Computed values

compound; space group; method; result
Rh3Gd7; P63mc; DFT (r2SCAN); "largest atomic magnetic moment 7.24 μB; saturation magnetic polarisation Js 2.37 T; spin polarization ratio at the Fermi energy (absolute value) 49 %; ferromagnetic stabilization energy relative to the lowest competing magnetic order 6 meV per magnetic atom"
VMnO4; C2/m; r²SCAN+U; "largest atomic magnetic moment 3.29 μB; saturation magnetic polarisation Js 0.00 T; ferromagnetic stabilization energy relative to the lowest competing magnetic order -3 meV per magnetic atom"
CoK2Cl6; Fm-3m; DFT-PBE; "largest atomic magnetic moment 0.81 μB; saturation magnetic polarisation Js 0.05 T; spin polarization ratio at the Fermi energy (absolute value) 97 %; ferromagnetic stabilization energy relative to the lowest competing magnetic order 36 meV per magnetic atom"
CrFeSr2AsO3; P4/nmm; DFT (r2SCAN); "largest atomic magnetic moment 2.87 μB; saturation magnetic polarisation Js 0.00 T; ferromagnetic stabilization energy relative to the lowest competing magnetic order -141 meV per magnetic atom"
CaCu5-type LaNi5; P6/mmm; DFT (r2SCAN); "largest atomic magnetic moment 0.49 μB; saturation magnetic polarisation Js 0.25 T; spin polarization ratio at the Fermi energy (absolute value) 56 %; ferromagnetic stabilization energy relative to the lowest competing magnetic order 24.8 meV per magnetic atom"
CrCu3F12; C2/c; r²SCAN+U; "largest atomic magnetic moment 2.10 μB; saturation magnetic polarisation Js 0.00 T; ferromagnetic stabilization energy relative to the lowest competing magnetic order -159 meV per magnetic atom"
CoCs2O3; C2/m; r²SCAN+rVV10; "largest atomic magnetic moment 2.74 μB; saturation magnetic polarisation Js 0.00 T; ferromagnetic stabilization energy relative to the lowest competing magnetic order -361.9 meV per magnetic atom"
ULaBa2O6; Fm-3m; r²SCAN+U; "largest atomic magnetic moment 0.89 μB; saturation magnetic polarisation Js 0.00 T; ferromagnetic stabilization energy relative to the lowest competing magnetic order -1 meV per magnetic atom"